Calculations on the Lu-In pair (Lu<sub>Hf</sub>–In<sub>Hf</sub>) in monoclinic HfO<sub>2</sub> (P2<sub>1</sub>/c) with DFT-HSE06 (remark: the host may rearrange around In_Hf–Lu_Hf(0)) yield a metastable E(0/1-) - E<sub>VBM</sub> of 1.68 eV and a metastable E<sub>CBM</sub> - E(0/1-) of 4.01 eV.